formula; symmetry; system; theory; remark; ω_max(Γ) [cm-1]
VRh2Ni; #123; lattice fixed to that of TiRh2Ni; SevenNet-l3i5 (machine-learned potential); without LO-TO splitting; 218
InAl2Sb3; #31; -; PET-OMAD-S (machine-learned potential); without LO-TO splitting; 321
Hg4S3Se; #139; -; optB88-vdW; without LO-TO splitting; 220
In2AlBAs4; #38; at a pressure of 4 GPa; PET-OMAD-S (machine-learned potential); without LO-TO splitting; 566
Sb4GaNAs4; I-4; -; MACE-MPA-0 (machine-learned potential); "doubtful: it relaxed to a cell whose proportions differ from the given one's by over 8%; without LO-TO splitting"; 309
Nb5Mo; #65; -; hybrid DFT (HSE06); without LO-TO splitting; 245
CuGaSeTe; #24; biaxially strained by +2.4% in the (100) plane, cell otherwise fixed; DFT (PBEsol); without LO-TO splitting; 206
AlB2-type HfB2; -; +1.5% uniaxial deformation along [11-20]; hybrid DFT (HSE06); without LO-TO splitting; 827
Ni2AgZn; #123; -; MACE-MPA-0 (machine-learned potential); "doubtful: it relaxed to a cell whose proportions differ from the given one's by over 8%; without LO-TO splitting"; 214
TiNiGa; P-62m; +1% biaxial strain in the (10-10) plane; DFT (r2SCAN); without LO-TO splitting; 271
La4N2S3; #15; +3% uniaxial deformation along [010]; DFT (r2SCAN); without LO-TO splitting; 533
Ga2NP; P-4m2; -; hybrid DFT (HSE06); without LO-TO splitting; 562
GeSbTe3; #148; -; PBEsol+D3(BJ); "doubtful: differences from other cells or methods may come from unequal k-meshes, smearings or other settings; without LO-TO splitting"; 296
Ba2Zn2As2O; #139; -; MACE-MPA-0 (machine-learned potential); without LO-TO splitting; 288
TiCuZnIn; #47; -; DFT (PBEsol); without LO-TO splitting; 273
Cs2O8IBr; #119; +1.5% (001) biaxial strain; DFT (PBEsol); without LO-TO splitting; 866
BaMgLa2O5; Immm; -; r2SCAN+D3(BJ)-ATM; without LO-TO splitting; 708
Hf2W; #12; -; DFT (PBEsol); without LO-TO splitting; 172
Mg6Al2N; Fm-3m; on the lattice of Mg6In2N; PET-OMAD-S (machine-learned potential); without LO-TO splitting; 437
Cd3ZnTe4; #38; -; DFT (PBEsol); without LO-TO splitting; 165
La2Pd2SnAs; #187; at a pressure of 2 GPa; DFT (r2SCAN); without LO-TO splitting; 220
Sb2S3; #31; -; r2SCAN+D3(BJ); without LO-TO splitting; 337
AgTe2S; #8; -; DFT (PBEsol); without LO-TO splitting; 249
RbSr2TaO5; #71; -; DFT (PBEsol); without LO-TO splitting; 698